{"compound": "NiO", "space_group": "Fm-3m", "method": "GW (G₀W₀@r2SCAN)", "quasiparticle weight at conduction bottom": 0.68}